First-principles data

Formula & Space group & Case & Theory & Remark & Result \\
\hline
one excess Sn atom in amorphous Si-rich silicon nitride (SiN) hydrogenated to 13 at.% H & - & q = 0, average of the lowest-energy sites of the cells & PBEsol on r2SCAN geometries & not checked against measurements; the glass is a bond-switching model & heat of solution relative to bulk Sn 1.40 eV; solution energy relative to a free Sn atom -2.17 eV \\
scandium trialuminide & Pm$\bar{3}$m, #221 & Cu randomly substituted for Al, 8% of Al sites, equivalent to 5.8 per 100 total lattice sites & r2SCAN on PBEsol geometries & - & DOS at E$_F$ 0.31 states/(eV atom) \\
CH$_3$CHCHC(CH$_3$)O adsorbed on Al/Cu-terminated θ-CuAl$_2$(101) & - & - & rev-vdW-DF2 & - & smallest bond length between C of the adsorbate and Al of the surface 2.06 angstrom; smallest bond length between C of the adsorbate and Cu of the surface 2.17 angstrom; smallest bond length between O of the adsorbate and Al of the surface 1.78 angstrom; largest C-C bond length inside the adsorbate 1.53 angstrom; C–O bond length in the adsorbate 1.35 angstrom \\
Na adatom on Ti(0001) & - & - & transition-state theory on PBEsol & the same calculation in r2SCAN+rVV10 missed its lab check on barriers; a barrier under about 0.01 eV isn't resolved; the program warned about an electronic state; the prefactor is assumed, and may be tenfold off; only a scale, as the barrier is under 3 kT & Γ$_{hop}$ per path in the easiest direction at 25 °C 5.5e+12 s⁻¹; Γ$_{hop}$ per path in the easiest direction at 100 °C 7.1e+12 s⁻¹; Γ$_{hop}$ per path in the easiest direction at 250 °C 1e+13 s⁻¹; Γ$_{hop}$ per path in the easiest direction at 400 °C 1.3e+13 s⁻¹ \\